First-principles data

SnGe3Te4 [Pm], -1% biaxial strain in the (001) plane by rev-vdW-DF2 → distance from tin to the furthest atom in its first coordination sphere 3.261 Å, strain component in the direction normal to (001) 0.256 %